Computed values

ordered Ta₀.₇₅Nb₀.₂₅Zn (space group I4mm)
functional: DFT-PBEsol
atomic volume: 16.3 Å3/atom

Fe₂Co₃Pd₃ (space group P3m1)
functional: DFT-PBEsol
atomic volume: 12.5 Å3/atom

BeCu₂Cl₄ (space group I-42m)
functional: PET-OMAD-S (machine-learned potential)
atomic volume: 19.4 Å3/atom

InGa₇Al₂As₂Sb₈ (space group Pm)
functional: N12
atomic volume: 28.0 Å3/atom

Ta₃V₃Co₁₀ (space group Imm2)
functional: DFT-PBEsol
atomic volume: 11.8 Å3/atom

ZnCd4Se2S3 (space group C2)
functional: DFT-r2SCAN
atomic volume: 25.5 Å3/atom

K₂IrCl₂Br₄ (space group C2/m)
functional: DFT-r2SCAN
atomic volume: 29.0 Å3/atom

Au₅SnAs₂ (space group Immm)
functional: DFT-HSE06
atomic volume: 19.9 Å3/atom